* LaSnTe<sub>7</sub>Y (Amm2): optB86b-vdW calculated bandgap 0.00 eV
* Cu<sub>3</sub>Ge (Fm-3m), (111) facet: DFT-r2SCAN surface energy γ 0.87 J/m2
* PdSc<sub>2</sub>Si<sub>3</sub> (Fmmm): DFT-r2SCAN mean atomic volume 17.2 Å³/atom
* TlCuO (P21/c): r2SCAN+U calculated bandgap 1.04 eV
* Mn2HF3 (C222, no. 21): r2SCAN+U density 3.31 g/cm^3, signed distance to the hull of all other phases (positive above) 72 meV atom⁻¹
* BaInKTe<sub>2</sub> (R3m): DFT-r2SCAN formation energy -1.23 eV atom⁻¹
* monoclinic Cu<sub>2</sub>GeS<sub>3</sub>: strained cells' stresses (r2SCAN) longitudinal (P-wave) modulus fed into AMSET 131 GPa
* Mg6B2N (P-6m2), spin-orbit: if heavy: isotropic Eliashberg theory in r2SCAN T<sub>c</sub> (isotropic Migdal–Eliashberg) 5.5 K
* RbInI2 (Pnma): r2SCAN+rVV10 mean atomic volume 43.6 Å³/atom
* Ac<sub>3</sub>Os (Fddd): DFT-r2SCAN largest atomic magnetic moment 0.02 Bohr magnetons, magnetic polarization J 0.02 T, magnitude of the spin polarization at the Fermi level 4 %
* B<sub>2</sub>O<sub>47</sub>Si<sub>18</sub>Zn<sub>8</sub> (C2), compare: mixture: DFT (LDA) band gap calculated within the local density approximation 3.93 eV
* Al<sub>2</sub>CoGa (Cmcm): DFT-r2SCAN calculated bandgap 0.00 eV